DFT results

| formula | system | method | remark | length of the shortest oxygen–oxygen bond [Å] | longest O–O bond length [Å] | height relative to the topmost heavy atom of the surface before adsorption [Å] |
|---|---|---|---|---|---|---|
| hydroxylated α-Al₂O₃(0001) surface with 15.3 bridging OH groups per nm² | O atom (in CH3AlClO3; bonded to 2 O) of the adsorbed product of the step O-AlMeCl* + O3 → O-AlCl(CH2-OOOH)* (earlier: AlMe2Cl monomer binds at O-H and loses Me as CH4), adsorbed at a surface density of 0.73 × 10¹⁴ per cm² | r2SCAN+rVV10 | the product may have lower forms | 1.42 | 1.44 | 3.4 |